Simulation summary

MoCl4* → MoCl3* + Cl* on Mo(110) with 5.3 × 10¹⁴ Cl atoms/cm² present beforehand, 1.12 nm² cell | rev-vdW-DF2 (remark: this method missed its lab check on clean surfaces' barriers; the layer rearranges into a higher form than its reference, and a lower one may exist; further bonds break past the saddle) | transition-state energy referenced to the vapor-phase reactant: -3.58 eV | difference in gas-referenced transition-state energy between the covered and clean surfaces (covered − clean): 2.00 eV
C2H4* → CH2CH* + H* on Rh(111) precovered with 6.0 CH3C/nm², 1.01 nm² cell | optB88-vdW//rev-vdW-DF2 (remark: the same calculation in rev-vdW-DF2 missed its lab check on clean surfaces' barriers; any barrier to entering the layer is left out) | transition-state energy referenced to the vapor-phase reactant: -0.19 eV
the reaction Ru(dmbd)(CO)3* → Ru(CO)3* + dmbd* on Ru(0001) precovered with 7.5 H per nm², 1.59 nm² cell, dmbd: 2,3-dimethylbutadiene | optB88-vdW//rev-vdW-DF2 (remark: the same calculation in rev-vdW-DF2 missed its lab check on clean surfaces' barriers; DFT didn't follow the whole path) | transition-state energy referenced to the vapor-phase reactant: -1.98 eV
elementary step BH2N(C(CH3)(NCH3))(CH3)* → BH2* + Me-amd* on the (111) surface of iridium, Me-amd: N,N'-dimethylacetamidinate | optB88-vdW//rev-vdW-DF2 (remark: the same calculation in rev-vdW-DF2 missed its lab check; only an estimate, as no saddle converged; further bonds break past the saddle) | transition-state energy referenced to the vapor-phase reactant: -1.99 eV